{"formula": "an O vacancy near the interface of monoclinic HfO2(001) on amorphous SiO2", "case": "0.7 Å into the monoclinic HfO2 from interface 1", "xc": "TASK", "remark": "one site in one model; shallow levels aren't counted; the defect moves or rebonds away from this site; its rebonding leaves an atom further out short of a bond", "stable charge with the Fermi level at the CBM of monoclinic HfO2 [e]": -2}